Co₂TiZrGe₂ (Cm, No. 8) by r2SCAN-L → near-Fermi-level density of states (DOS, window half-width ≈ 0.4 eV) 0.778 states/eV per atom
ScMg₁₅ (P6̄m2, No. 187), Zn_Mg (site 3 of 5), site fraction 1/45 by HSE06 → near-Fermi-level density of states (DOS, window half-width ≈ 0.4 eV) 0.402 states/eV per atom
Sn₃GaPt₂Ca₂ (Cm, No. 8) by optB88-vdW → near-Fermi-level density of states (DOS, window half-width ≈ 0.4 eV) 0.349 states/eV per atom
Al₂Zn₂MgCa (P3̄m1, No. 164), neutral v_Zn, 36-atom supercell by HSE06 → near-Fermi-level density of states (DOS, window half-width ≈ 0.4 eV) 0.326 states/eV per atom
RhY₂Mg (P4/mmm, No. 123), neutral v_Rh, 32-atom supercell by PBEsol → near-Fermi-level density of states (DOS, window half-width ≈ 0.4 eV) 0.799 states/eV per atom
ZnRuZr₂ (P4/mmm, No. 123), Os_Ru, site fraction 1/8 by HSE06 → near-Fermi-level density of states (DOS, window half-width ≈ 0.4 eV) 0.301 states/eV per atom
Mo₄Ti (R3̄m, No. 166) by r2SCAN → near-Fermi-level density of states (DOS, window half-width ≈ 0.4 eV) 0.566 states/eV per atom
PdIr (Fddd, No. 70) by LDA → near-Fermi-level density of states (DOS, window half-width ≈ 0.4 eV) 1.186 states/eV per atom